| crystal | case | functional | remark | result |
|---|---|---|---|---|
| Mo native oxide, modeled as a-MoO3 with 4.1 OH/nm² | reaction Si(nPr)(OMe)3 → Si(nPr)(OMe)2* + OMe* (Si(nPr)(OMe)3 = trimethoxy(propyl)silane), 1.46 nm² supercell | HSE06-D3(BJ)//r²SCAN+rVV10 | r2SCAN+rVV10 missed its lab check on barriers; from a constrained structure, not a true saddle; one patch of a glass that a learned potential made | surface reaction barrier starting from the adsorbed state 0.90 eV; energy of the transition state with respect to the separated reactants -0.19 eV |
| bare TiN(100) facet | reaction HfCl3* → HfCl2* + Cl* (further dissociation; following HfCl4 → HfCl3* + Cl*; the grafted Hf is bonded to one N of the surface), 1.16 nm² surface cell | r²SCAN+rVV10 | not checked against measurements; a lower path may exist; its electronic state is in doubt | activation energy 1.06 eV |
| amorphous SiO2 with 4.1 OH per nm², carrying the product of O-H* + Mo(C6H6)2 → O-Mo(C6H6)(C6H6·H)* | reaction Mo(C6H6)(C6H6·H)* + H2 → MoH(C6H6)* + C6H6·H2, 1.45 nm² cell | HSE06-D3(BJ)//r²SCAN+rVV10 | not checked against measurements; a lower path may exist; one patch of a glass that a learned potential made; the precursor's own reaction is doubtful; the saddle covers only part of the step; the slab has a lower form | surface reaction barrier starting from the adsorbed state 0.91 eV; energy of the transition state with respect to the separated reactants 0.80 eV |
| Si(111) with one H on each top Si atom | etch step (*Si)2SiF2 + HF(g) → (*Si)SiF3 + *SiH (HF breaking the Si-Si back bond; once the site has reacted with 1 HF), 1.15 nm² surface cell | HSE06-D3(BJ)//r²SCAN+rVV10 | r2SCAN+rVV10 missed its lab check on barriers | E(TS) − E(adsorbed state) 1.41 eV; E_TS − E_separated reactants 1.17 eV; reverse barrier 2.19 eV |
| non-crystalline Ta2O5 with 4.7 surface OH per nm² | reaction O-Hf(C5H5)(NMe2)2* + H2O → O-Hf(C5H5)(NMe2)(OH)* + HNMe2 (co-reactant's ligand exchange; following O-H* + HfCp(NMe2)3 → O-Hf(C5H5)(NMe2)2* + HNMe2; the grafted Hf is bonded to one O of the surface), 1.27 nm² surface cell | rev-vdW-DF2//r²SCAN+rVV10 | r2SCAN+rVV10 missed its lab check on barriers; a higher saddle may lie on the way; a lower path may exist; one patch of a glass that a learned potential made; the barrier may be largely the molecule's release from another site | barrier height referenced to the adsorbed state 0.51 eV; E_TS − E(separated reactants) -0.17 eV |
| otherwise H-covered Si(001)-2×1 | reaction SiHCl(g) → SiHCl* (addition to dangling bonds; the Si atom bridges the two sites) at the two atoms of one dimer (bare Ge and bare Ge), 2.36 nm² cell | ωB97M-V//r²SCAN+rVV10 | r2SCAN+rVV10 missed its lab check on barriers; a barrierless path may exist | barrier height referenced to the adsorbed state 0.17 eV; E_TS − E(separated reactants) -1.73 eV |
| clean Ir(111) | reaction SiMe3(NMe2) → C5H14NSi* + H* (by C-H scission; SiMe3(NMe2) = (dimethylamino)trimethylsilane), 1.02 nm² supercell | rev-vdW-DF2//r²SCAN+rVV10 | r2SCAN+rVV10 missed its lab check on barriers | surface reaction barrier starting from the adsorbed state 0.47 eV; energy of the transition state with respect to the separated reactants -0.61 eV |
| amorphous Si3N4 with surface densities of 4.3 NH2 and 4.3 NH per nm² | reaction benzaldehyde → C7H6O* (in which the surface's Si-N bond parts), 1.16 nm² supercell | HSE06-D3(BJ)//r²SCAN+rVV10 | r2SCAN+rVV10 missed its lab check on barriers; its edge-sharing tetrahedra may be unusually reactive; one patch of a glass that a learned potential made; the slab has a lower form | surface reaction barrier starting from the adsorbed state 1.21 eV; energy of the transition state with respect to the separated reactants 0.32 eV |